Within HSE06 on r2SCAN geometries, an O atom (bonded to 1 In, 1 Ga and 1 Zn; 3.27 Å from the defect) at interstitial H (charge +1; as a hydroxyl; nearest metals In at 2.4 Å, In at 2.7 Å, Zn at 2.8 Å, Ga at 2.8 Å and In at 2.9 Å) in amorphous InGaZnO4 (remark: such values missed their lab check; a learned potential made the glass; the sign means little, as η is near 1) is found to have a quadrupole coupling C_Q of ¹⁷O of -3.63 MHz.